{"formula": "rutile (titanium dioxide)", "case": "magnesium at the titanium position neighboring magnesium at the titanium position, charge -1, spin 1/2, about C1 symmetry, nucleus: O with 3 Ti at 1.91 to 2.05 Å, 2.94 Å from the atom with the most spin", "xc": "DD-PBE0 on HSE06 geometries", "remark": "this charge is never the stable one", "¹⁷O A_iso [MHz]": -3.52, "¹⁷O anisotropic HFCC A_aniso (A∥ = A_iso + 2A_aniso) [MHz]": -5.47, "¹⁷O quadrupolar coupling constant CQ [MHz]": 1.78, "N↑ − N↓ in the atom's Voronoi cell [electrons]": 0.031}